Computed values

We ran G0W0@ωB97X-D3(BJ)//ωB97X-D3(BJ) on gaseous ReO2F3 (name: trifluorodioxorhenium) (remark: not checked against measurements) and found that its binding energy of occupied level 7 (counted from the highest, with levels of like energy grouped) is 16.2 eV, its binding energy of occupied level 8 (counted from the highest, with levels of like energy grouped) is 16.8 eV, its binding energy of occupied level 9 (counted from the highest, with levels of like energy grouped) is 17.8 eV, its binding energy of occupied level 10 (counted from the highest, with levels of like energy grouped) is 18.1 eV, its binding energy of occupied level 11 (counted from the highest, with levels of like energy grouped) is 18.4 eV and its binding energy of occupied level 12 (counted from the highest, with levels of like energy grouped) is 18.9 eV.